[r²SCAN] orthorhombic Gd2RhAu (Amm2, no. 38), 155Gd Mössbauer spectrum: mean IS (vs. SmPd3 source) = 0.15 mm/s
[r²SCAN] monoclinic GdPd3As2 (C2/m, no. 12), 155Gd Mössbauer spectrum: mean IS (vs. SmPd3 source) = 0.64 mm/s